We ran PBEsol on NiAuSn6Bi2 (space group C2) ((010) in-plane biaxial strain of -2.25%, no out-of-plane cell relaxation) (remark: doubtful) and found that its strain energy Es is 13.09 meV atom⁻¹.

When MoSb2 (space group Pnnm) is calculated with PBE, the DOS near EF (about ±0.2 eV) is 0.843 states/eV per atom.